{"formula": "(101) surface of α-cristobalite SiO2 with 4.9 Q³ silanols per nm²", "case": "reaction O-GaMe2* + iPrOH → O-GaMe(OiPr)* + CH4 (co-reactant's ligand exchange; following O-H* + GaMe3 → O-GaMe2* + CH4; the grafted Ga is bonded to one O and one OH of the surface), 1.63 nm² cell", "xc": "HSE06-D3(BJ)//r²SCAN+rVV10 with a ωB97M-V cluster correction", "remark": "not checked against measurements", "E(pre-reaction complex) − E(surface) − E(gas-phase reactant) [eV]": -0.98, "overall reaction energy ΔE (isolated reactants → isolated products) [eV]": -0.98, "energy of the adsorbed products relative to the separated reactants, prior to desorption [eV]": -0.90, "energy cost of releasing the product molecule from the surface into the gas phase [eV]": -0.07}
{"formula": "(100) germanium with a 2×1 dimer reconstruction and every dimer atom singly H-terminated", "case": "etch step (*Ge)2(*GeH)GeBr + HF(g) → (*Ge)2GeBrF + *GeH2 (HF breaking the Ge-Ge dimer bond), 1.28 nm² cell", "xc": "HSE06-D3(BJ)//r²SCAN+rVV10 with a ωB97M-V cluster correction", "remark": "not checked against measurements", "E_ads = E(surface + reactant) − E(surface) − E(reactant) [eV]": -0.30, "E(product) − E(separated reactants) [eV]": -0.43}